r2SCAN+rVV10 with HSE06 band edges run on F-43m ScPtSb(110) covered by Cm B4C(010) finished: ΔEv (B4C relative to ScPtSb) = -1.65 eV, ΔEc (B4C relative to ScPtSb) = 1.35 eV
r2SCAN+rVV10 with HSE06 band edges run on P-4m2 InGaSb2(100) [zincblende (110)] covered by Pnma Sr2Si(100) finished: ΔEv (Sr2Si relative to InGaSb2) = -0.38 eV, ΔEc (Sr2Si relative to InGaSb2) = 0.30 eV
r2SCAN+rVV10 run on Pb(111) bonded to Ti5Si3(10−10) finished: interface separation energy = 1.47 J/m2, work of adhesion (limited to the metal's work of cohesion) = 0.93 J/m2, contact angle θ = 0 degrees, equilibrium interface separation deq = 2.27 Å
r2SCAN+rVV10 run on P-3m1 Ta2C(0001) on top of R-3m PtTe(0001) finished: work of separation per unit area = 2.35 J/m2, shortest nearest-neighbor distance across the interface = 2.68 Å, contact potential difference = 0.31 eV
r2SCAN+rVV10 with HSE06 band edges run on P63/mmc Ti(10-10) on P-4m2 Si3Ge(210) [diamond structure (310)] (remark: this method failed a lab check: a barrier's change between two metals on one substrate) finished: Schottky barrier Φn = 0.35 eV, Schottky barrier Φp = 0.48 eV
r2SCAN+rVV10 run on Fm-3m Ir2P(110) on top of Pnma GdScO3(100) (remark: this method failed a lab check: work of separation) finished: work of separation per unit area = 1.70 J/m2
r2SCAN+rVV10 run on Fm-3m Li2Te(111) on P-4m2 AlGaAs2(100) [zincblende (110)] finished: work of separation per unit area = 0.43 J/m2, shortest nearest-neighbor distance across the interface = 2.47 Å, dipole potential step across the interface = -1.48 eV
r²SCAN run on Ti3Sb/Si(111) metal-semiconductor junction finished: interfacial energy = -0.13 J/m2